CaCuIn2 in Cmcm; DFT-r2SCAN; shear modulus μ: 36 GPa; modulus of elasticity in tension: 90 GPa
SrPdCd₂ in Cmcm, No. 63, (112) surface; DFT-r2SCAN; E_surf: 0.74 J/m2
Cu₂CdGeTe₃S in Cm, No. 8, (010) surface; RPBE; E_ads(H) from RPBE: 0.58 eV
Hf5Al2C3 in R-3m, dilute S solute; DFT-r2SCAN; heat of solution of sulfur on the carbon sublattice: -2.16 eV; E_sol(S_C) at the solubility limit: 1.22 eV; ΔV per S-for-C substitution: 6.9 Å3
CuHg₈Zn₇O₁₆ in C2/m, No. 12; r2SCANh; volume: 13.1 Å^3/atom
LiLuCl₄ in P2/c, No. 13; DFT-r2SCAN; formation energy: -2.39 eV/atom
ZrGeO4 in I41/a; DFT-r2SCAN; ρ: 6.02 g/cm3; decomposition energy ΔEd (compound minus competing phases): -15 meV per atom; E_coh: 6.29 eV/atom
thoreaulite (SnTa₂O₆), Ta_Sn; the study of a defect (r2SCAN, against HSE06's band edges); formation energy of the defect with the Fermi level at mid-gap, under growth conditions that favour it: 2.95 eV; formation energy of the defect on its preferred site (Fermi level at midgap, most favourable chemical potentials): 2.95 eV
marcasite-type RuTe2 in Pnnm; DFT-HSE06; calculated Eg: 1.08 eV [measured: RuTe2 (phase not stated): band gap = 0.25 eV (thermal gap)]
Ti₂CrB₆ in P6/mmm, No. 191, (112̄1) surface; DFT-r2SCAN; ΔE_H* (r2SCAN): -0.82 eV; ΔE_Cl* (r2SCAN): -1.60 eV; r2SCAN adsorption energy of H relative to that of Cl: 0.78 eV
ordered Zr₀.₅Ti₀.₅O₂ in P2₁2₁2, No. 18; r2SCAN, of the electrons alone, at long wavelengths; refractive index: 2.378; birefringence magnitude: 0.141 [measured: Zr0.5Ti0.5O2 (Pbcn): refractive index = 2.2 (film, at 500 nm)]
MgHg2CdS4 in I-42m, interstitial H; r2SCAN+rVV10, against HSE06's band edges; H⁺ interstitial formation energy at the valence band edge: -0.09 eV